Calculated properties

LaTiO₂N (LTON) (space group #4) by r2SCAN → La 5d orbital occupancy per atom 1.2, centroid of the occupied La 5d PDOS (E_VBM = 0) -3.24 eV, La 4f orbital occupancy per atom 0.2, centroid of the occupied La 4f PDOS (E_VBM = 0) -2.18 eV, Ti 3d orbital occupancy per atom 2.0, centroid of the occupied Ti 3d PDOS (E_VBM = 0) -3.35 eV
TlPa(BO3)2 (space group C2/c) by r²SCAN shifted to the HSE06 gap → photon energy at which the direct absorption coefficient reaches 1 μm⁻¹ 5.01 eV, calculated absorption onset relative to the band gap 0.27 eV, photon energy at which the direct absorption coefficient reaches 10 μm⁻¹ 5.31 eV, α_dir(589 nm) 0.00 per μm, ideal solar conversion efficiency of a 0.5 micron thick PV cell without phonon-assisted absorption 0.0 %
MnTi₃ (space group #71) by r2SCAN → Ti–Mn nearest-neighbor distance 2.44 Å
CrMn₄S₈ (space group #166) by r2SCAN → Vzz at the Cr nucleus -0.43 ×10²¹ V/m², chromium electric field gradient (EFG) asymmetry parameter 0.00, absolute value of eQV_zz/h at the chromium nucleus 1.55 MHz, highest nuclear quadrupole resonance frequency of chromium 0.774 MHz